{"formula": "Si5C2Ge3", "sg": "I-4m2", "xc": "MACE-MPA-0 (machine-learned potential)", "remark": "doubtful: it relaxed to a cell whose proportions differ from the given one's by over 8%; without LO-TO splitting", "maximum zone-center phonon frequency (no LO-TO splitting) [cm⁻¹]": 609}
{"formula": "CdCoO2", "sg": "R-3m", "xc": "PBEsol", "remark": "without LO-TO splitting", "maximum zone-center phonon frequency (no LO-TO splitting) [cm⁻¹]": 417}